r²SCAN run on Mg₄NiAg₂ [R3̄m] finished: λ at the reflectance dip = 560 nm, reflectivity at the bottom of the spectral dip = 64 %
r²SCAN run on MnNiRuZn [P4mm] finished: Vzz at the Mn nucleus = 0.94 ×10²¹ V/m², asymmetry parameter of the electric field gradient at Mn = 0.00, magnitude of the Mn quadrupole coupling constant = 7.53 MHz, highest NQR transition frequency for Mn = 2.26 MHz, Vzz at the Ni nucleus = -4.09 ×10²¹ V/m², asymmetry parameter of the electric field gradient at Ni = 0.00
r²SCAN run on Cd₂ZnPuO₆ [R3] finished: mh* (ab plane) = 3.1 m_0
r²SCAN+rVV10 run on PtSn₅Se₄ [I4/mmm] finished: ωp = 3.82 eV, √⟨v_F²⟩ = 7.59 ×10⁵ m/s, ρλ = 28.3 ×10⁻¹⁶ Ω m², lowest free-carrier plasma energy = 2.26 eV, maximum plasma frequency = 4.40 eV, resistivity scaling figure of merit ρλ for the best axis = 22.7 ×10⁻¹⁶ Ω m²
r²SCAN shifted to the HSE06 gap run on Cu(O₂)(SeO₃) [P2₁2₁2₁] finished: calculated absorption onset relative to the band gap = 0.06 eV, lowest photon energy with direct absorption coefficient α_dir ≥ 10 μm⁻¹ = 2.48 eV, direct absorption coefficient at 589 nm = 0.00 per μm, ideal solar cell efficiency for a 0.5 μm thick absorber with direct absorption only = 13.9 %
r²SCAN+rVV10 run on TlPbSnBr6 [P-31c] finished: net magnetic moment μ = 0.00 Bohr magnetons per atom
r²SCAN+U shifted to the HSE06 gap run on manganese iron cyclotetraphosphate (MnFeP₄O₁₂) [C2/c] finished: lowest photon energy with direct absorption coefficient α_dir ≥ 1 μm⁻¹ = 5.62 eV, calculated absorption onset relative to the band gap = 1.19 eV, lowest photon energy with direct absorption coefficient α_dir ≥ 10 μm⁻¹ = 7.49 eV, direct absorption coefficient at 589 nm = 0.00 per μm, ideal solar cell efficiency for a 0.5 μm thick absorber with direct absorption only = 0.0 %
r²SCAN+U run on NiSeO₂ [P1] finished: calculated electronic band gap = 1.45 eV
r²SCAN run on Sr₂InAlO₅ [Cmc2₁] finished: formation energy per atom = -2.77 eV/atom
r²SCAN run on In₂Rh₂O₇ [Fd3̄m] finished: N_5s(EF) of In in states/(eV·In atom) = 0.081, N_5p(EF) of In in states/(eV·In atom) = 0.059, N_4d(EF) of Rh in states/(eV·Rh atom) = 1.23, N_2p(EF) of O in states/(eV·O atom) = 0.20
r²SCAN run on La₂PtSi₃ [Fmmm] finished: N_5d(EF) of La in states/(eV·La atom) = 1.09, N_4f(EF) of La in states/(eV·La atom) = 0.083, N_5d(EF) of Pt in states/(eV·Pt atom) = 0.25, N_3p(EF) of Si in states/(eV·Si atom) = 0.24
r²SCAN+rVV10 run on C₁₄H₁₆N₂O₆Zn [P2₁/c] finished: elastic constant C11 = 43.6 GPa, elastic constant C12 = 17.7 GPa, elastic constant C13 = 26.9 GPa, elastic constant C22 = 23.4 GPa, elastic constant C23 = 18.2 GPa, elastic constant C33 = 41.6 GPa